Computed values

compound & space group & system & method & remark & result \\
\hline
Al2Zn2Ca(100) surface & #139 & 8.2 Å thick layer & HISS & doubtful: it includes the strain energy of another functional's geometry & surface energy 1.13 J/m2 \\
LaFeIrSi2 & I-4m2 & - & DFT-PBEsol & - & D(E) averaged from about 0.4 eV below to about 0.4 eV above E_F 0.577 states/eV per atom \\
V2Ti3C5 & - & (010)-oriented film, ≈8 Å thick, Ti → Cr substitution at the outermost Ti sites & hybrid DFT (HSE06) & - & D(E) averaged from about 0.2 eV below to about 0.2 eV above E_F 0.219 states/eV per atom; spin polarization near the Fermi level 34.09 % \\
Zn7HgSeTe7 & #6 & neutral Se on the Te site (site 7 of 7), 32-atom supercell, elemental reference states & hybrid DFT (HSE06) & doubtful: it includes the strain energy of another functional's geometry & formation enthalpy -0.28 eV \\
Ni4Si & I4/m & - & v2-sregTM & - & D(E) averaged from about 0.4 eV below to about 0.4 eV above E_F 1.174 states/eV per atom \\
Ga4Pd4Y3 & #12 & neutral Ga on the Pd site (9-fold site), 33-atom supercell, elemental reference states & PET-OMat-S (machine-learned potential) & - & formation enthalpy 0.51 eV \\
TlCs2Sb & #44 & - & DFT (r2SCAN) & - & theoretical minimum vertical band gap 0.721 eV \\
AlInLa(11-20) surface & #187 & 9.5 Å thick layer & DFT-PBEsol & - & surface energy 1.12 J/m2 \\
SnPt7 & #225 & Pt-site Ir (next to 12 Pt), 1 in every 28 substituted & DFT (r2SCAN) & - & substitutional energy 0.42 eV \\
Cs2PtF4BrCl & I4mm & - & DFT (r2SCAN) & - & E_f -2.05 eV atom⁻¹ \\
ZnCu3 & #12 & neutral Zn-site vacancy, supercell of 32 atoms, under zinc-rich conditions & DFT (LDA) & doubtful: it includes the strain energy of another functional's geometry & formation enthalpy 1.76 eV \\
Sr2SeBr2 & - & sheet & hybrid DFT (HSE06) & - & E_vac − E_VBM 7.34 eV \\